First-principles data

Crystal, System, Theory, Remark, Result
PSG with a cation fraction P/(P + Si) of 1/9 (model Si32P4O74), "one CH4 molecule, at the saddle point of the bottleneck found in one amorphous cell, encircled by 9 Si, 1 P and 10 O atoms, centered 2.23 Å from the closest unperturbed network atom, H and O making the closest contact at 2.01 Å", r2SCAN+rVV10, the glass is a bond-switching model, "highest harmonic frequency of the guest (host atoms fixed) 3280 cm^-1; guest harm. vib. freq. (2nd highest, glass fixed) 3200 cm^-1; 3rd highest guest harmonic frequency in the frozen-host approximation 3170 cm^-1; 4th highest harmonic normal-mode frequency of the gas species with the glass network fixed 3060 cm^-1; 5th highest harmonic normal-mode frequency of the gas species with the glass network fixed 1580 cm^-1; 6th highest harmonic normal-mode frequency of the gas species with the glass network fixed 1550 cm^-1"
"HN(CH3)2 adsorbate on Al3Ti(110), Al-terminated", -, detailed balance with unit sticking on r2SCAN+rVV10//rev-vdW-DF2, the same calculation in rev-vdW-DF2 missed its lab check on binding energies, log10(kd/s⁻¹) for desorption at 200 °C 4.6; log10(kd/s⁻¹) for desorption at 300 °C 6.7; log10(kd/s⁻¹) for desorption at 400 °C 8.1